wolframite-type ScTaO4 (uniaxial [001] strain of +3%) was studied in r²SCAN, where its energy relative to the unstrained cell equals 7.342 meV/atom and its uniaxial stress, positive in tension equals 6.986 GPa. monoclinic CoNi7SiGe7 (Cm) (biaxially strained by +1.5% in the (100) plane) was studied in PET-OMat-S (machine-learned potential), where its energy relative to the unstrained cell equals 2.087 meV/atom and its mean in-plane stress, positive in tension equals 1.562 GPa. orthorhombic Hf2SnGeO8 (Immm) (biaxially strained by +1% in the (100) plane) was studied in revTPSS, where its energy relative to the unstrained cell equals 1.819 meV/atom and its mean in-plane stress, positive in tension equals 3.443 GPa. Within GGA-PBEsol, 10H-SiC (P3m1) (uniaxial [0001] strain of -2.4%) is found to have an energy relative to the unstrained cell of 10.75 meV/atom and a uniaxial stress, positive in tension of -13.22 GPa. Within PBE+D3(BJ), monoclinic Sn3GeSi2N8 (Pm) (biaxially strained by +1.6% in the (010) plane) is found to have an energy relative to the unstrained cell of 6.725 meV/atom and a mean in-plane stress, positive in tension of 4.673 GPa. monoclinic ZrW2MoN4 (P2/m) (uniaxial [100] strain of -0.8%) was studied in GGA-PBEsol, where its energy relative to the unstrained cell equals 0.930 meV/atom and its uniaxial stress, positive in tension equals -3.486 GPa. cubic perovskite CsCdCl3 (biaxially strained by +2% in the (001) plane) was studied in GGA-PBEsol, where its energy relative to the unstrained cell equals 4.215 meV/atom and its mean in-plane stress, positive in tension equals 1.276 GPa. Mo3P (I-42m) (-2.25% uniaxial strain along [001]) was studied in AM05 (remark: doubtful: it includes the strain energy of another functional's geometry), where its energy relative to the unstrained cell equals 6.689 meV/atom. Within CHGNet 0.3.0 (machine-learned potential), Cu (Fm-3m) (+2.4% uniaxial strain along [111], other dimensions held) is found to have an energy relative to the unstrained cell of 5.104 meV/atom and a uniaxial stress, positive in tension of 5.440 GPa. Within GGA-PBE, rhombohedral Ge3Si2 (R3m) (biaxially strained by -2.4% in the (0001) plane) is found to have an energy relative to the unstrained cell of 15.37 meV/atom and a mean in-plane stress, positive in tension of -4.693 GPa. orthorhombic PtPdGe2 (Pmn21) (uniaxial [100] strain of +2%) was studied in SevenNet-0 (machine-learned potential), where its energy relative to the unstrained cell equals 0.773 meV/atom and its uniaxial stress, positive in tension equals 0.745 GPa. tetragonal HfZrO4 (P-4m2) (uniaxial [001] strain of +1%) was studied in GGA-PBE, where its energy relative to the unstrained cell equals 0.729 meV/atom and its uniaxial stress, positive in tension equals 2.385 GPa. orthorhombic Cs4PF (Pmn21) (biaxially strained by +4.5% in the (001) plane) was studied in MACE-MPA-0 (machine-learned potential) (remark: doubtful: it relaxed to a cell whose proportions differ from the given one's by over 8%), where its energy relative to the unstrained cell equals 16.54 meV/atom and its mean in-plane stress, positive in tension equals 1.042 GPa. orthorhombic Pb2ZrHfO6 (Pmm2) (biaxially strained by +1% in the (001) plane) was studied in r²SCAN, where its energy relative to the unstrained cell equals 2.127 meV/atom and its mean in-plane stress, positive in tension equals 2.569 GPa. Within PET-OMat-S (machine-learned potential), Sc4In2AlN7 (R3m) (-1.5% uniaxial strain along [0001]) is found to have an energy relative to the unstrained cell of 2.786 meV/atom and a uniaxial stress, positive in tension of -5.099 GPa. Within SevenNet-l3i5 (machine-learned potential), hexagonal Li2Ni3NbO8 (P63mc) (biaxially strained by -4.5% in the (0001) plane) is found to have an energy relative to the unstrained cell of 25.18 meV/atom and a mean in-plane stress, positive in tension of -9.128 GPa.